DFT results

fluorinated (-111)-oriented slab of monoclinic HfO2 with 18.3 × 10¹⁴ fluorine atoms per cm², ligand transfer F* + SiCl2(CH3)2 → Cl* + SiFCl(CH3)2, which hands Cl to a top Hf atom (originally bonded to 5 F and 3 O), A = 1.31 nm² per surface cell by HSE06-D3(BJ)//r²SCAN+rVV10 (remark: not checked against measurements; the ligand ends on another atom; the starting site has a lower form; the surface is metastable, as it has a lower form) → reaction energy (from the separated reactants to the separated products) -0.12 eV
hydrogen-passivated silicon (001) 2×1 surface with one C neighbour in the top layer, at the nearest equivalent site not bonded to the reaction site, reaction H* + H* → H2(g) (recombinative desorption) at the two atoms of one dimer (Si-H and Si-H), lateral cell area of 2.36 nm² by HSE06-D3(BJ)//r²SCAN+rVV10 with a CCSD(T) cluster correction (remark: not checked against measurements) → reaction energy (to the separated products) 2.13 eV, reaction energy (to the adsorbed products, before desorption) 2.12 eV, desorption energy of the gaseous product 0.01 eV
HCOOH(a) → COOH(a) + H(a) on the Mo(321) facet by RPBE//rev-vdW-DF2 (remark: not checked against measurements) → reaction energy (each species adsorbed separately) -0.54 eV
elementary step C2H2* → 2CH* on CoSi(100) (Co/Si-terminated) by rev-vdW-DF2 (remark: not checked against measurements) → reaction energy (each species adsorbed separately) 0.08 eV
clean Cu(111), reaction Hf(NMe2)4 → Hf(NMe2)3* + NMe2* (Hf(NMe2)4 = tetrakis(dimethylamido)hafnium) at a full inhibitor layer of butyl(dimethylamino)dimethylsilane (bound by SiMe2(nBu)(NMe2) → SiC8H20N* + ½ H2; 1.3 per nm²), slab cell with a surface area of 1.48 nm² by rev-vdW-DF2//r²SCAN+rVV10 (remark: not checked against measurements; the inhibitors move aside, over an unknown barrier) → reaction energy (from the separated reactants to the adsorbed products) 0.55 eV
amorphous WO3 surface bearing 4.1 OH groups per square nanometer, a model of the native oxide on W metal, reaction Ru(tmm)(CO)3 → Ru(tmm)(CO)2* + CO (Ru(tmm)(CO)3 = tricarbonyl(trimethylenemethane)ruthenium) at a full inhibitor layer of trimethoxy(propyl)silane (bound by Si(nPr)(OMe)3 + H* → SiC5H13O2* + CH4O; 2.0 per nm²), less one molecule per cell,, slab cell with a surface area of 1.46 nm² by rev-vdW-DF2//r²SCAN+rVV10 (remark: not checked against measurements; one patch of a glass that a learned potential made) → reaction energy (from the separated reactants to the separated products) 1.22 eV
Si2N2O in the amorphous state, reaction Si-O + NH3 → Si-NH2 + H-O of one molecule with one Si-O bond, one site picked for a low-lying TS, d(Si–O) = 1.63 Å, ∠Si–O–Si = 122°, attacked Si bound to 3 O + 1 N, leaving O to 2 Si by r²SCAN+rVV10 (remark: this method missed its lab check on reaction energies; a learned potential made the glass; the attacked bond doesn't fully break) → reaction energy (from the free gas and the empty glass, negative if favourable) 0.00 eV
decomposition CHNH2* → CHNH* + H* over Ni-terminated δ-Ni2Si(100), indexed with b < a < c by rev-vdW-DF2 (remark: not checked against measurements) → reaction energy (each species adsorbed separately) -0.14 eV
reaction O2* → 2 O* on Sc/Si-terminated ScSi(010) (axes c < a < b) by rev-vdW-DF2 (remark: not checked against measurements; the program warned about an electronic state) → reaction energy (each species adsorbed separately) -3.97 eV
reaction Ti(N(CH3)2)2* → Ti(CH3NCH2)(N(CH3)2)* + H* on Si/Ti-terminated C54-TiSi2(131) (axes a < b < c) by RPBE//rev-vdW-DF2 (remark: this method puts whole depositions too far uphill) → reaction energy (each species adsorbed separately) 0.21 eV
otherwise hydrogen-terminated Si(001) 2x1 surface, reaction BCl3(g) → BCl2* + Cl* (dissociative adsorption) at neighbouring atoms of two dimers in one row (bare Ge and bare Ge), lateral cell area of 2.36 nm² by r²SCAN+rVV10 (remark: not checked against measurements) → reaction energy (from the separated reactants to the product) -1.82 eV
amorphous Si3N4, surface groups: 4.3 NH2/nm² + 4.3 NH/nm², reaction Hf(NMe2)4 → HfC8H24N4* (in which the surface's N-Si bond parts; Hf(NMe2)4 = tetrakis(dimethylamido)hafnium), slab cell with a surface area of 1.16 nm² by HSE06-D3(BJ)//r²SCAN+rVV10 (remark: not checked against measurements; its edge-sharing tetrahedra may be unusually reactive; one patch of a glass that a learned potential made; other bonds change too; the slab has a lower form) → reaction energy (from the separated reactants to the adsorbed products, with the surface annealed) -2.22 eV
reaction Ni(acac)* + O* → Ni(CH3C(O)CHC(CH2)O)* + OH* on Ni(111), acac: acetylacetonate by rev-vdW-DF2 (remark: this method puts whole depositions too far uphill) → reaction energy (each species adsorbed separately) -0.04 eV
reaction Rh(acac)3* → Rh(CH3C(O)CC(CH3)O)(acac)2* + H* on Al/Rh-terminated RhAl(110), acac: acetylacetonate by rev-vdW-DF2 (remark: this method puts whole depositions too far uphill; the surface itself rearranges; close to its periodic image, so may depend on the cell's size) → reaction energy (each species adsorbed separately) -2.37 eV
surface reaction Mo(NH2)(HI)I(ads) → Mo(NH2)I(ads) + HI(ads) on Mo/N-terminated β-Mo2N(001) by rev-vdW-DF2 (remark: this method puts whole depositions too far uphill; the program warned about an electronic state) → reaction energy (each species adsorbed separately) -0.10 eV
otherwise clean GaAs(110), reaction CH3* + H* → CH4(g) (recombinative desorption) at two top atoms that surface each other across a trough (Ga-CH3 and As-H), 1.35 nm² cell by HSE06-D3(BJ)//r²SCAN+rVV10 (remark: not checked against measurements) → reaction energy (to the separated products) -0.53 eV, reaction energy (to the adsorbed products, before desorption) -0.76 eV, desorption energy of the gaseous product 0.23 eV
Si(001)-2x1:H, reaction SiH2(g) + H* → SiH3* (insertion in a surface bond) at a surface Si atom, lateral cell area of 2.36 nm² by ωB97M-V//r²SCAN+rVV10 with a CCSD(T) cluster correction (remark: not checked against measurements; a structure isn't fully relaxed) → reaction energy (from the separated reactants to the product) -2.74 eV
dissociation step *RhH(CO)3 → *RhH(CO)2 + *CO on the (111) facet of Rh by r²SCAN+rVV10//rev-vdW-DF2 (remark: this method puts whole depositions too far uphill; the slab's lower magnetic state isn't used) → reaction energy (each species adsorbed separately) -0.49 eV
hydroxylated monoclinic ZrO2(-111), with 4.5 bridging OH per nm², reaction MoCl5 → MoCl4* + Cl* at a full inhibitor layer of butylphosphonic acid (bound by BuPO3H2 + OH* → PC4H10O3* + H2O; 4.5 per nm²), less one molecule per cell,, 1.33 nm² cell by rev-vdW-DF2//r²SCAN+rVV10 (remark: not checked against measurements; a product has no bond to the surface, and might desorb; a surface atom is drawn up, over an unknown barrier; the reference layer relaxed to a lower form) → reaction energy (from the separated reactants to the adsorbed products) -1.35 eV
the reaction SiHN(C(CH3)(NCH3))(CH3)* → Me-amd* + SiH* on Si-terminated IrSi(011) (axes b < a < c), Me-amd: N,N'-dimethylacetamidinate by optB88-vdW//rev-vdW-DF2 (remark: not checked against measurements) → reaction energy (each species adsorbed separately) 0.44 eV
clean W(110), reaction Hf(NMe2)4 → C8H23HfN4* + H* (by C-H scission; Hf(NMe2)4 = tetrakis(dimethylamido)hafnium) at a full inhibitor layer of (diethylamino)trimethylsilane (bound by SiMe3(NEt2) → SiC7H18N* + ½ H2; 2.0 per nm²), slab cell with a surface area of 1.48 nm² by optB88-vdW//r²SCAN+rVV10 (remark: not checked against measurements; the inhibitors move aside, over an unknown barrier) → reaction energy (from the separated reactants to the adsorbed products) -0.21 eV
reaction cyclo[C(C(C)(CH2))CHCHC(CO)CHCH]* → cyclo[C(C(C)(CH2))CHCHCCHCH]* + CO* on Ru(10-11) by optB88-vdW//rev-vdW-DF2 (remark: not checked against measurements) → reaction energy (each species adsorbed separately) 0.12 eV
amorphous SiO2 with 4.1 OH/nm², reaction tBuCOOH → O2CtBu* + H* (by O-H scission, opening one of the surface's Si-O bonds; tBuCOOH = pivalic acid), slab cell with a surface area of 1.45 nm² by r²SCAN+rVV10 (remark: not checked against measurements; one patch of a glass that a learned potential made; the slab has a lower form) → reaction energy (from the separated reactants to the adsorbed products, with the surface annealed) -0.81 eV
TiO2 in the amorphous state, reaction Ti-O + H2 → Ti-H + H-O of one molecule with one Ti-O bond, average of 3 typical bonds by PBE0-D3(BJ) on r²SCAN+rVV10 geometries (remark: the same calculation in r2SCAN+rVV10 missed its lab check on reaction energies; a learned potential made the glass; the search is unsure in glasses with a metal; reducing the cations instead may be far more favourable; at some sites the attacked bond doesn't fully break; at some sites it includes a lasting rearrangement of the glass) → reaction energy (from the free gas and the empty glass, negative if favourable) 1.41 eV
elementary step Hf(NH2)I4* → Hf(NH)I4* + H* at the Hf/N-terminated (100) surface of HfN by rev-vdW-DF2 (remark: this method puts whole depositions too far uphill; the program warned about an electronic state) → reaction energy (each species adsorbed separately) -0.24 eV
cleavage of hydrogen from surface-bound CH2NH, with CH2N and H both staying adsorbed, on Mo3Si(110) terminated by silicon by optB88-vdW//rev-vdW-DF2 (remark: not checked against measurements) → reaction energy (each species adsorbed separately) 0.20 eV
clean Pt(111), reaction MoOF4 → MoF4* + O*, slab cell with a surface area of 1.07 nm² by r²SCAN+rVV10 (remark: not checked against measurements; its electronic state is in doubt) → reaction energy (from the separated reactants to the adsorbed products) -0.17 eV
amorphous Ta2O5 with 4.7 OH/nm², reaction [C4H9S]* + Hf(NMe2)4 → NMe2* + [C4H9S]Hf(NMe2)3 (Hf(NMe2)4 = tetrakis(dimethylamido)hafnium) at a full inhibitor layer of butanethiol (bound by BuSH + OH* → C4H9S* + H2O; 3.1 per nm²), less one molecule per cell,, slab cell with a surface area of 1.27 nm² by ωB97M-V//r²SCAN+rVV10 (remark: not checked against measurements; one patch of a glass that a learned potential made; the slab has a lower form) → reaction energy (from the separated reactants to the adsorbed products) -1.71 eV, reaction energy (from the separated reactants to the separated products) -0.26 eV
β-ZrF4(100) with one extra ZrF4 unit, ligand transfer F* + Hacac → acac* + HF, which hands acac to the added Zr atom (originally bonded to 6 F), A = 1.54 nm² per surface cell by rev-vdW-DF2//r²SCAN+rVV10 (remark: not checked against measurements; a surface atom is also pulled from its site) → reaction energy (from the separated reactants to the separated products) -0.59 eV, reaction energy (from the separated reactants to the adsorbed products, before desorption) -1.18 eV, desorption energy of the gaseous product 0.59 eV
elementary step CH3C(CH)OH* → CH3C(CH)O* + H* at the Al/Co-terminated (110) surface of CoAl by optB88-vdW//rev-vdW-DF2 (remark: not checked against measurements) → reaction energy (each species adsorbed separately) -0.72 eV
low-k organosilicate glass (SiCOH) with a 2:3 CH3:Si ratio (Si27C18O45H54 supercell), reaction Si-O + HF → Si-F + H-O of one molecule with one Si-O bond, lowest of all such bonds tested by r²SCAN on r²SCAN+rVV10 geometries (remark: the same calculation in r2SCAN+rVV10 missed its lab check on reaction energies; the glass is a bond-switching model) → reaction energy (from the free gas and the empty glass, negative if favourable) -0.70 eV
fluorinated α-Al2O3 (0001) surface with an F coverage of 15.3 nm⁻², ligand transfer F* + NbCl5 → Cl* + NbFCl4, which hands Cl to a top Al atom (originally bonded to 3 O and 3 F), A = 1.37 nm² per surface cell by rev-vdW-DF2//r²SCAN+rVV10 (remark: not checked against measurements; a surface atom is also pulled from its site; the product has a lower form) → reaction energy (from the separated reactants to the separated products) 2.28 eV